{"formula": "Li6MoN4", "sg": "P42/nmc", "case": "holes", "xc": "HSE06+SOC", "Seebeck coefficient at 600 K (doping 1e+18 per cm³) [μV/K]": 717, "Seebeck coefficient at 600 K (doping 1e+19 per cm³) [μV/K]": 519, "Seebeck coefficient at 600 K (doping 1e+20 per cm³) [μV/K]": 326, "Seebeck coefficient at 600 K (doping 1e+21 per cm³) [μV/K]": 159}
{"formula": "half-Heusler TiIrAs", "sg": "F-43m", "case": "holes", "xc": "HSE06+SOC", "Seebeck coefficient at 600 K (doping 1e+18 per cm³) [μV/K]": 635, "Seebeck coefficient at 600 K (doping 1e+19 per cm³) [μV/K]": 437, "Seebeck coefficient at 600 K (doping 1e+20 per cm³) [μV/K]": 248, "Seebeck coefficient at 600 K (doping 1e+21 per cm³) [μV/K]": 112}
{"formula": "CuC2N3", "sg": "Cmcm", "case": "electrons", "xc": "r2SCAN+SOC", "Seebeck coefficient at 600 K (doping 1e+18 per cm³) [μV/K]": -550, "Seebeck coefficient at 600 K (doping 1e+19 per cm³) [μV/K]": -353, "Seebeck coefficient at 600 K (doping 1e+20 per cm³) [μV/K]": -170, "Seebeck coefficient at 600 K (doping 1e+21 per cm³) [μV/K]": -61}
{"formula": "AgCuHgSiS₄", "sg": "I4̄", "case": "electron transport", "xc": "HSE06+SOC", "Seebeck coefficient at 600 K (doping 1e+18 per cm³) [μV/K]": -390, "Seebeck coefficient at 600 K (doping 1e+19 per cm³) [μV/K]": -202, "Seebeck coefficient at 600 K (doping 1e+20 per cm³) [μV/K]": -77}
{"formula": "BaLu₂O₄", "sg": "Fd3̄m", "case": "electron transport", "xc": "HSE06+SOC", "Seebeck coefficient at 600 K (doping 1e+18 per cm³) [μV/K]": -469, "Seebeck coefficient at 600 K (doping 1e+19 per cm³) [μV/K]": -274, "Seebeck coefficient at 600 K (doping 1e+20 per cm³) [μV/K]": -108}
{"formula": "Y(SeO₃)F", "sg": "P2₁/c", "case": "electron transport", "xc": "HSE06+SOC", "Seebeck coefficient at 600 K (doping 1e+18 per cm³) [μV/K]": -713, "Seebeck coefficient at 600 K (doping 1e+19 per cm³) [μV/K]": -515, "Seebeck coefficient at 600 K (doping 1e+20 per cm³) [μV/K]": -320, "Seebeck coefficient at 600 K (doping 1e+21 per cm³) [μV/K]": -140}
{"formula": "SrTiO3", "sg": "P21/m", "case": "holes", "xc": "HSE06+SOC", "Seebeck coefficient at 600 K (doping 1e+18 per cm³) [μV/K]": 782, "Seebeck coefficient at 600 K (doping 1e+19 per cm³) [μV/K]": 584, "Seebeck coefficient at 600 K (doping 1e+20 per cm³) [μV/K]": 386, "Seebeck coefficient at 600 K (doping 1e+21 per cm³) [μV/K]": 193}
{"formula": "TaCoSi", "sg": "Pnma", "case": "electron transport", "xc": "r2SCAN+SOC", "remark": "The undoped crystal's own electrons and holes change the coefficient by 10 μV/K or more up to 10²¹ per cm³ at 300 K, up to 10²¹ at 600 K and up to 10²¹ at 900 K, and the second set's often at heavier doping and lower temperature too. Those values, of which some even have their sign reversed, hang on the overlap, and on giving electrons and holes the same relaxation time. HSE06 gives these bands no gap", "Seebeck coefficient at 600 K (doping 1e+18 per cm³) [μV/K]": -2, "Seebeck coefficient at 600 K (doping 1e+19 per cm³) [μV/K]": -3, "Seebeck coefficient at 600 K (doping 1e+20 per cm³) [μV/K]": -4, "Seebeck coefficient at 600 K (doping 1e+21 per cm³) [μV/K]": -22}
{"formula": "NbOBr3", "sg": "P-421m", "case": "holes", "xc": "HSE06+SOC", "Seebeck coefficient at 600 K (doping 1e+18 per cm³) [μV/K]": 757, "Seebeck coefficient at 600 K (doping 1e+19 per cm³) [μV/K]": 558, "Seebeck coefficient at 600 K (doping 1e+20 per cm³) [μV/K]": 361, "Seebeck coefficient at 600 K (doping 1e+21 per cm³) [μV/K]": 169}
{"formula": "Ag₃Sn₂Si₃P₆", "sg": "I4̄3m", "case": "hole transport", "xc": "r2SCAN+SOC", "remark": "The undoped crystal's own electrons and holes change the coefficient by 10 μV/K or more up to 10¹⁸ per cm³ at 300 K, up to 10¹⁹ at 600 K and up to 10²⁰ at 900 K, and the second set's often at heavier doping and lower temperature too. Those values, of which some even have their sign reversed, hang on the gap, and on giving electrons and holes the same relaxation time. r2SCAN usually makes a gap too narrow. HSE06 gives these bands a gap of 0.49 eV", "Seebeck coefficient at 600 K (doping 1e+18 per cm³) [μV/K]": -19, "Seebeck coefficient at 600 K (doping 1e+19 per cm³) [μV/K]": 176, "Seebeck coefficient at 600 K (doping 1e+20 per cm³) [μV/K]": 286, "Seebeck coefficient at 600 K (doping 1e+21 per cm³) [μV/K]": 78}
{"formula": "Ag₂Al₂TeSe₃", "sg": "C2", "case": "hole transport", "xc": "r2SCAN+SOC", "Seebeck coefficient at 600 K (doping 1e+18 per cm³) [μV/K]": 680, "Seebeck coefficient at 600 K (doping 1e+19 per cm³) [μV/K]": 483, "Seebeck coefficient at 600 K (doping 1e+20 per cm³) [μV/K]": 296, "Seebeck coefficient at 600 K (doping 1e+21 per cm³) [μV/K]": 140}
{"formula": "BaCa2S3", "sg": "P-3m1", "case": "electrons", "xc": "r2SCAN+SOC", "Seebeck coefficient at 600 K (doping 1e+18 per cm³) [μV/K]": -596, "Seebeck coefficient at 600 K (doping 1e+19 per cm³) [μV/K]": -398, "Seebeck coefficient at 600 K (doping 1e+20 per cm³) [μV/K]": -208, "Seebeck coefficient at 600 K (doping 1e+21 per cm³) [μV/K]": -63}
{"formula": "Cd₄SiS₆", "sg": "Cc", "case": "hole transport", "xc": "HSE06+SOC", "Seebeck coefficient at 600 K (doping 1e+18 per cm³) [μV/K]": 715, "Seebeck coefficient at 600 K (doping 1e+19 per cm³) [μV/K]": 517, "Seebeck coefficient at 600 K (doping 1e+20 per cm³) [μV/K]": 323, "Seebeck coefficient at 600 K (doping 1e+21 per cm³) [μV/K]": 150}
{"formula": "Cs₂NaTlF₆", "sg": "Fm3̄m", "case": "hole transport", "xc": "r2SCAN+SOC", "remark": "The holes are so heavy that they may hop rather than move in bands, which the calculation assumes", "Seebeck coefficient at 600 K (doping 1e+18 per cm³) [μV/K]": 904, "Seebeck coefficient at 600 K (doping 1e+19 per cm³) [μV/K]": 706, "Seebeck coefficient at 600 K (doping 1e+20 per cm³) [μV/K]": 507, "Seebeck coefficient at 600 K (doping 1e+21 per cm³) [μV/K]": 308}
{"formula": "InGaSb₂", "sg": "I4̄2d", "case": "hole transport", "xc": "HSE06+SOC", "Seebeck coefficient at 600 K (doping 1e+18 per cm³) [μV/K]": 447, "Seebeck coefficient at 600 K (doping 1e+19 per cm³) [μV/K]": 293, "Seebeck coefficient at 600 K (doping 1e+20 per cm³) [μV/K]": 126}
{"formula": "phosphorus nitride imide (PN₂H)", "sg": "P2₁2₁2₁", "case": "hole transport", "xc": "r2SCAN+SOC", "Seebeck coefficient at 600 K (doping 1e+18 per cm³) [μV/K]": 636, "Seebeck coefficient at 600 K (doping 1e+19 per cm³) [μV/K]": 438, "Seebeck coefficient at 600 K (doping 1e+20 per cm³) [μV/K]": 246, "Seebeck coefficient at 600 K (doping 1e+21 per cm³) [μV/K]": 94}